{"formula": "Fe₂CoZn", "sg": "P4/mmm", "case": "lattice fixed to that of Fe₂CoAl", "xc": "PBE", "average nearest-neighbor distance [Å]": 2.513, "mean bond length between the Zn site and its 12 nearest neighbours [Å]": 2.566}
{"formula": "HfTiV2O8", "sg": "Cmm2", "xc": "revPBE", "net spin moment [μB/atom]": 0.17}
{"formula": "Sn₂Ge₃SiN₈", "sg": "C2", "case": "biaxially strained by +1.2% in the (001) plane", "xc": "PBE", "remark": "doubtful", "orientationally averaged effective hole mass (harmonic average) [m_e]": 2.224}
{"formula": "NbGa2", "sg": "P6/mmm", "xc": "PET-OMAD-S (machine-learned potential)", "ΔH_f [eV per atom]": -0.15}
{"formula": "wurtzite magnesium oxide", "sg": "P6₃mc", "case": "-1.6% uniaxial deformation along [11̄00]", "xc": "rigid-ion Morse (force field)", "E(ε) − E(0) [meV per atom]": 0.688, "uniaxial stress (tension positive) [GPa]": -1.135}
{"formula": "LaCuHf2O6", "sg": "P4/mmm", "case": "on the lattice of LaCuTi2O6", "xc": "PBE", "electron effective mass [m_e]": 0.42}
{"formula": "ZrTi3O8", "sg": "Cm", "xc": "PBE", "average volume per atom [A^3/atom]": 12.9}
{"formula": "CsInCl₂", "sg": "Cmcm", "xc": "r²SCAN", "electron effective mass [m_e]": 0.78}
{"formula": "Pd₂Ni₂AuIn₅", "sg": "Pm", "case": "biaxially strained by +1% in the (001) plane", "xc": "PBEsol", "longest Ni bond length in the first coordination shell [Å]": 3.106, "ε_⊥ (normal to the (001) plane) [%]": -1.161}
{"formula": "MgZn5S6", "sg": "Cm", "xc": "PBE", "lattice parameter a [Å]": 14.36, "b-axis length [Å]": 3.877, "cell parameter along the c axis [Å]": 9.244, "calculated density [g/cc]": 3.639, "average nearest-neighbor distance [Å]": 2.363, "conventional unit cell angle β [degrees]": 105.5}
{"formula": "MgFeF₄", "sg": "Cmmm", "xc": "PBE", "average volume per atom [A^3/atom]": 11.9}
{"formula": "Mg₆Zn₂CN", "sg": "P4/mmm", "xc": "PET-OMat-S (machine-learned potential)", "minimum optical phonon frequency ω_min at the Γ point (imaginary modes negative) [cm-1]": 97.78}
{"formula": "MgZnO2", "sg": "R-3m", "case": "-1.5% biaxial strain in the (0001) plane", "xc": "BLYP", "average volume per atom [A^3/atom]": 10.0}
{"formula": "CoRu", "sg": "Pm3̄m", "case": "lattice fixed to that of CoFe", "xc": "PBEsol", "calculated energy band gap [eV]": 0.00}
{"formula": "HfSnO₄", "sg": "Pmma", "xc": "PET-OMAD-S (machine-learned potential)", "average volume per atom [A^3/atom]": 20.2}
{"formula": "CuZn₂AlSe₄", "sg": "I4̄2m", "xc": "PBE", "lattice parameter a [Å]": 5.696, "cell parameter along the c axis [Å]": 11.32, "calculated density [g/cc]": 4.857, "average nearest-neighbor distance [Å]": 2.446}